Computed values

| compound | space group | system | method | remark | result | experimental value |
|---|---|---|---|---|---|---|
| In2SnSiO7 | Cm | - | DFT (LDA) | - | hole mass (harmonic mean over directions) 2.391 m_e | - |
| RbYCdAs2 | Cmc21 | (010) slab, 15.0 Å thick | DFT-PBEsol | - | surface energy 0.93 J/m2 | - |
| Sc2AlN3 | C2/m | - | DFT-PBE | - | mean electronic relative permittivity 9.053 | - |
| CaMg3O8 | R-3 | neutral V_Mg defect, vs. pure elements, 24 atoms/cell | DFT-PBE | doubtful: it includes the strain energy of another functional's geometry | defect formation energy 7.31 eV | - |
| α-NaFeO2-type potassium bismuth disulfide | - | (11-20) slab, 12.3 Å thick | PBE0@PBE | - | ionization energy 5.27 eV | - |
| B2NAs | C2/m | (010) slab, 5.2 Å thick | DFT-PBE | - | surface energy 0.70 J/m2 | - |
| HfTaTe4 | P2/m | freestanding sheet, 1 layer thick | optB88-vdW | - | calculated band gap 0.00 eV | - |
| ordered WS1.5Se0.5 | P3m1 | neutral W_Se defect, 24-site supercell | rev-vdW-DF2 | - | mean outward shift of the defect site's first shell of neighbours -0.061 Å; largest shift of a host atom 0.067 Å | - |
| In2GaPAs2 | Cm | (010) surface, 8.3 Å film | RPBE | - | ionization energy 4.97 eV | - |
| B3 magnesium monoxide | - | neutral O_i defect, 32-site supercell | DFT-r2SCAN | - | largest shift of a host atom 0.767 Å | - |
| PtSeTe | P3m1 | - | PBE+D3(BJ) | - | lattice constant a 3.925 Å; lattice constant c 4.906 Å; density 10.19 g/cm³; mean distance to the nearest neighbour 2.611 Å; mean spacing of the layers 4.906 Å | - |
| ordered Hg0.5Zn0.5Te | R3m | (11-20) slab, 11.1 Å thick | WC | - | calculated smallest direct gap 0.895 eV | - |
| GeSi2N4 | R3m | C_N defect (site 4 of 4), 1/16 substitution | DFT-r2SCAN | doubtful: two programs disagree under PBEsol | net spin moment of the cell 0.998 μB | - |
| barium zirconium oxide (BaZrO3) | Imma | - | DFT-PBE | - | energy of formation -3.32 eV/atom | BaZrO3 (Pm-3m): formation enthalpy = -1779.5 kJ/mol, or -3.6886 eV/atom (298 K) |
| RbSrCO3F | P-6m2 | (11-20) surface, 10.5 Å film | DFT-r2SCAN | - | electron affinity 1.23 eV | - |
| Sc2Au2SnGe | P-4m2 | - | DFT-HSE06 | doubtful: it includes the strain energy of another functional's geometry | energy of mixing from ScAuSn and ScAuGe in the F-43m structure 15.30 meV/atom | - |
| Cu3AsSe4 | I-42m | Si_As defect, 1/4 substitution | DFT-PBE | - | lattice constant a 5.609 Å; lattice constant c 11.16 Å; mean distance from the doped site to its 4 nearest neighbours 2.347 Å; change in volume per atom -1.368 % | - |
| ordered Sn0.2Ge0.1Si0.7 | Cm | neutral Ge_Sn defect (next to 1 Ge and 3 Si), 30-site supercell | r2SCAN+rVV10 | - | density of states within about 0.4 eV of the Fermi level 0.060 states/eV per atom | - |
| CoV2Se4 | C2/m | - | DFT-r2SCAN | - | density of states within about 0.2 eV of the Fermi level 0.622 states/eV per atom | - |
| Li4GeS3O | Cmc21 | - | SevenNet-0+D3(BJ) (machine-learned potential) | - | highest zone-centre vibration of the computed cell 617.9 cm⁻¹ | - |
| trirutile magnesium ditantalate | - | (100) slab, 4.7 Å thick | DFT-PBEsol | - | surface energy 1.17 J/m2 | - |
| PrAlO3 | R-3c | - | DFT (LDA) | - | largest spin moment on one atom 1.968 μB | - |
| MoRu | P-6m2 | (11-20) surface, 6.9 Å film | DFT-PBE | - | work function 4.12 eV | - |
| Mo3Ag2 | C2/m | - | DFT-PBEsol | - | energy of formation 0.45 eV/atom | - |